- Hf5Fe6Al in Immm: r²SCAN optical dielectric constant (real part, 633 nm) 13, absorptive part ε2 of the complex permittivity for 633 nm light 22
- SrZn3Sn3 in R-3m: r²SCAN optical dielectric constant (real part, 633 nm) -2.9, absorptive part ε2 of the complex permittivity for 633 nm light 22
- Ni6InBi in P4/mmm: r²SCAN optical dielectric constant (real part, 633 nm) -13, absorptive part ε2 of the complex permittivity for 633 nm light 19
- YIrPdIn in F-43m: r²SCAN optical dielectric constant (real part, 633 nm) -4.0, absorptive part ε2 of the complex permittivity for 633 nm light 9.6
- YSc3Pd4 in P4/mmm: r²SCAN optical dielectric constant (real part, 633 nm) -5.7, absorptive part ε2 of the complex permittivity for 633 nm light 6.5
- Ti2CrGa in P4/mmm: r²SCAN optical dielectric constant (real part, 633 nm) 14, absorptive part ε2 of the complex permittivity for 633 nm light 22
- MgZr2Au2 in P4/mbm: r²SCAN optical dielectric constant (real part, 633 nm) -3.4, absorptive part ε2 of the complex permittivity for 633 nm light 20
- Ag7Ga2 in P-31m: r²SCAN optical dielectric constant (real part, 633 nm) -22, absorptive part ε2 of the complex permittivity for 633 nm light 12